DFT results

Ti3Pd5 on diamond(111) by r2SCAN → energy per unit interface area 2.40 J m-2
diamond(100)/CoZn13 interface by r2SCAN → energy per unit interface area 4.14 J m-2
AlGaN2(0001)/Zr interface by r2SCAN → energy per unit interface area -2.70 J m-2
AuAl2 on Ge(111) by r2SCAN → energy per unit interface area 0.75 J m-2
Si(110)/ScSi interface, with segregated F by r2SCAN → energy per unit interface area -0.59 J m-2
NbB2 on AlGaAs2(001) by r2SCAN → energy per unit interface area 1.43 J m-2
Si(100)/Ru2Si interface, with segregated Hf by r2SCAN → energy per unit interface area -0.50 J m-2
Si(100)/Lu3Si5 interface, with segregated Cl by r2SCAN → energy per unit interface area 0.55 J m-2
ZnO(10-10)/YSn3 interface by r2SCAN → energy per unit interface area -1.46 J m-2
InP(100)/TiC interface by r2SCAN → energy per unit interface area 0.72 J m-2
Ge(100)/Ca3Au interface by r2SCAN → energy per unit interface area -0.51 J m-2
Tl on BAs(110) by r2SCAN → energy per unit interface area 1.10 J m-2